First-principles data

Calculations on Co5Ga4Sb2 (space group C2/m) with DFT (r2SCAN) yield a maximum on-site magnetic moment of 0.76 μB, a saturation magnetization of 0.00 T, an abs(P(E_F)) of 0.00 % and an energy gain of the FM state over the most stable alternative spin configuration of -25.1 meV per magnetic atom.
With DFT (r2SCAN), we obtain for C2 Hf3 N2 Ti1 (space group R-3m, #166) a compression modulus of 258 GPa.